- HBr adsorbed on Mo(111): rev-vdW-DF2 nearest-neighbour Br_ads–Mo_surf distance 2.76 Å, adsorbate Br–H bond length 1.48 Å
- atomic Br adsorbed on Mo/Si-terminated tetragonal MoSi2(110): rev-vdW-DF2 nearest-neighbour Br_ads–Mo_surf distance 2.55 Å